half-Heusler PtTiGe, point defect Re_Ge, 1 out of 8 | mTASK | total magnetization of the cell 1 μB | maximum local spin moment 0.821 μB
AuGaSe2 (gold gallium selenide) in #84, point defect Au_Se×, 32 atoms per supercell | r2SCAN+D3(BJ) | total magnetization of the cell 1 μB | maximum local spin moment 0.099 μB
Na2TiGeO5 in P4/nmm, In substituting for Ge, 1 in 4 | r2SCAN+D3(BJ)-ATM | total magnetization of the cell 1 μB | maximum local spin moment 0.097 μB
Sc2PbZrO6 (scandium lead zirconium oxide) in #146, point defect Hf_Sc (site 2 of 2), 1 out of 8 | r2SCAN+rVV10 (remark: doubtful: the moment doesn't fit the electron count, so bands are partly filled on this k-mesh) | total magnetization of the cell 0.556 μB | maximum local spin moment 0.028 μB
RbUO3 in Pm-3m, Cs substituting for Rb, 1 in 8 | r2SCAN meta-GGA | total magnetization of the cell 8 μB | maximum local spin moment 1.087 μB
At, point defect Se_At in a sheet, 1 out of 32 | DFT-LDA | total magnetization of the cell 0.998 μB | maximum local spin moment 0.396 μB
2H-MoSe2 in #194, point defect Ru_Mo, 1 out of 8 | SCAN+rVV10 | total magnetization of the cell 2.001 μB | maximum local spin moment 0.681 μB
M-type TaGdO4 in #15, point defect F_O (4-fold site), 6.25% F-doped | r2SCAN meta-GGA (remark: doubtful: the run may have ended in a false, metastable or unconverged electronic or spin state) | total magnetization of the cell 27 μB
ZnBiInS4 (zinc bismuth indium sulfide) in #74, point defect V_Zn×, 28 atoms per supercell | GGA-PBEsol (remark: doubtful: the moment doesn't fit the electron count, so bands are partly filled on this k-mesh) | total magnetization of the cell 0.558 μB | maximum local spin moment 0.042 μB
Cd4Mg2SeTe5 in #25, point defect V_Mg× (site 1 of 2), 24 atoms per supercell | GGA-PBEsol (remark: doubtful) | total magnetization of the cell 0.416 μB | maximum local spin moment 0.056 μB
Ba2LaTaO6 (barium lanthanum tantalum oxide) in #148, point defect Cs_Ba, 7.14% Cs-doped | N12 | total magnetization of the cell 0.997 μB | maximum local spin moment 0.034 μB
Y-Ni compound YNi3 in #12, point defect Lu_Y (16-fold site), 1 out of 9 | GGA-PBEsol (remark: doubtful: two programs disagree under PBEsol) | total magnetization of the cell 1.799 μB
FeOBr in P2/c, neutral Br vacancy, 24-atom cell | optB88-vdW (remark: doubtful) | total magnetization of the cell 0.015 μB | maximum local spin moment 3.672 μB
orthorhombic ZrSrO3 in #62, point defect In_Sr, 1 out of 8 | r2SCAN meta-GGA | total magnetization of the cell 1 μB | maximum local spin moment 0.227 μB
BaNiO3 (barium nickel oxide) in #186, point defect Au_Ni, 1 out of 6 | optB88-vdW | total magnetization of the cell 1 μB | maximum local spin moment 0.324 μB
Ta3NbO10 in Cm, N substituting for O (site 8 of 8), 10% N | LAK | total magnetization of the cell 1 μB | maximum local spin moment 0.563 μB
Ba3PtO4 in I4/mmm, Fe substituting for Pt, 1 in 4 | GGA-PBEsol | total magnetization of the cell 2.001 μB | maximum local spin moment 1.970 μB
V-Pt compound VPt3 in #221, point defect Ge_V, 1 out of 8 | mBEEF (remark: doubtful) | total magnetization of the cell 10.26 μB
Co2Na5S4Br in #107, point defect V_Na× (14-fold site), 36 atoms per supercell | GGA-PBEsol (remark: doubtful) | total magnetization of the cell 0.005 μB | maximum local spin moment 1.795 μB
sigma-Ni2P2O7 in P21/c, neutral O vacancy (site 1 of 4), 44-atom cell | GGA-PBEsol (remark: not the ground state) | total magnetization of the cell 16 μB | maximum local spin moment 1.629 μB
Al6C3N2 in #166, point defect Fe_Al (next to 3 C), 1 out of 24 | r2SCAN+rVV10 (remark: doubtful: the moment doesn't fit the electron count, so bands are partly filled on this k-mesh) | total magnetization of the cell 4.333 μB | maximum local spin moment 3.143 μB
Ti-Co compound TiCo in #221, point defect W_Co, 1 out of 16 | r2SCAN meta-GGA (remark: doubtful) | total magnetization of the cell 12.13 μB
InMnVF6 (indium manganese vanadium fluoride) in #149, point defect F_i×, 27 atoms per supercell | r2SCAN+rVV10 | total magnetization of the cell 20 μB | maximum local spin moment 4.400 μB
InGaZnO4 (indium gallium zinc oxide) in #160, point defect Ir_Ga, 1 out of 4 | PBEsol+U | total magnetization of the cell 2.031 μB